Computed values

La2Al2SiGeO10 (space group C2) was studied in PBEsol+D3 (remark: doubtful: the cell and its end members may not have kept one structure), where its energy of mixing ΔE_mix (reference states: LaAlGeO5 and LaAlSiO5, both in space group C2/c) equals 3.154 meV atom⁻¹.